DFT results

Crystal & Case & Method & Remark & Minimum segregation energy over all sites, relative to the most stable bulk Cu site (negative if bound) [eV] \\
\hline
Sc at the Σ = 9 (221)[1$\bar{1}$0] symmetric tilt grain boundary in fcc Cu & segregant areal density 1.3 nm^-2 & DFT-PBEsol & the same calculation in r2SCAN missed its lab check & -0.62 \\